Relaxed structures from a DFT study of rock-salt MgO with 2 Be for Mg in 16 formula units; one quasi-random cell, (001) film at +1% biaxial strain

They can include metastable forms, forms that only their symmetry keeps from distorting, and reference structures, such as a clean host or a free molecule. Many lattices were held, and may come from another functional. Learned potentials proposed many of the starting structures, and made any amorphous part.

A crystal, started in the rock salt structure (2 Be, 14 Mg and 16 O atoms), loosely relaxed in PBEsol while clamped as a (001) film:
32
Lattice="4.2793 4.1979 4.1401 4.1978 4.2499 -4.1773 -4.2843 4.2549 -4.1823" pbc="T T T"
Mg -0.157 6.412 -6.289
O 2.049 6.527 -6.249
O 2.064 8.428 -4.373
Mg 2.065 10.563 -4.309
O -2.141 4.364 -4.198
O -0.231 6.288 -4.154
Mg 2.057 6.303 -4.165
O 4.103 6.34 -4.2
Mg 4.217 4.282 -4.147
Be -1.821 5.875 -3.748
O -2.125 6.364 -2.252
Mg 4.234 6.28 -2.171
Mg 2.096 8.507 -2.152
O -0.18 4.177 -2.077
Mg 2.078 4.171 -2.074
O 4.101 4.215 -2.111
Mg -0.018 6.37 -2.079
O 2.037 6.384 -2.136
O 4.208 8.471 -2.147
Be -1.785 3.839 -1.752
Mg 4.153 4.219 -0.084
O 4.229 6.335 -0.08
O -0.016 6.363 -0.059
Mg 4.238 8.377 -0.079
O 6.295 8.448 -0.091
Mg 0.082 4.166 0.004
O 2.091 4.369 -0.031
Mg 2.105 6.402 -0.037
O 6.349 6.298 1.9
Mg 2.133 4.203 1.988
O 4.254 4.209 2.022
Mg 4.341 6.26 2.071

A crystal, started in the rock salt structure (2 Be, 14 Mg and 16 O atoms), relaxed in PBEsol while clamped as a (001) film:
32
Lattice="4.2412 4.2013 4.1392 4.2359 4.2465 -4.1764 -4.2461 4.2515 -4.1814" pbc="T T T"
O 2.028 6.558 -6.236
O 0.114 8.467 -6.249
Be 1.717 8.131 -5.933
O 2.035 8.458 -4.367
Mg 2.122 10.593 -4.305
O -2.095 4.391 -4.178
Mg 2.134 6.345 -4.162
O 4.16 6.377 -4.192
O -0.19 6.323 -4.144
Be -1.768 5.897 -3.727
O 2.129 10.585 -2.279
Mg 4.272 6.384 -2.163
O 4.242 8.49 -2.151
Mg 0.079 2.195 -2.059
Mg 2.136 4.205 -2.063
O 0.109 4.257 -2.106
Mg 0.041 6.338 -2.071
O 2.128 6.426 -2.128
Mg 2.116 8.542 -2.14
Mg 4.133 10.544 -2.144
Mg 0.074 4.206 -0.075
O -0.003 6.395 -0.054
O 4.242 6.379 -0.067
O 6.372 8.486 -0.088
Mg 0.037 0.072 -0.015
Mg 4.14 4.262 0.018
O 2.136 4.412 -0.019
Mg 2.123 6.444 -0.024
Mg 4.278 8.419 -0.015
O 2.15 2.14 1.941
Mg 2.125 4.238 1.997
O 4.251 4.262 2.047
